Computed values

Ir4V3Nb (I4/mmm) | BEEF-vdW (remark: doubtful: it includes the strain energy of another functional's geometry) | NbIr–VIr mixing energy (P4/mmm endmembers as reference): 25.01 meV/atom